calcium zinc vanadium oxide Ca3ZnV2O8 (R-3m) / PET-OMat-S (machine-learned potential) (remark: doubtful: the cell and its end members may not have kept one structure) / energy of mixing from Ca2VO4 and Zn2VO4 in the Fd-3m structure 16.75 meV/atom